Simulation summary

Formula & Space group & Case & Functional & Remark & Energy relative to the ordered C2/m structure [meV atom⁻¹] \\
\hline
Hf₂CN & C2/m & R-3m order & DFT-LDA & doubtful: it includes the strain energy of another functional's geometry & -6.608 \\
YScN2 & P2/m & - & WC & doubtful: it includes the strain energy of another functional's geometry & 27.86 \\
LaYN2 & P-1 & - & GGA-PBE & - & 6.004 \\
MgZnO₂ & R-3m & - & GGA-PBEsol & - & 3.660 \\
Na₂CaZrO₄ & P1 & - & r²SCAN & doubtful: it includes the strain energy of another functional's geometry & 9.834 \\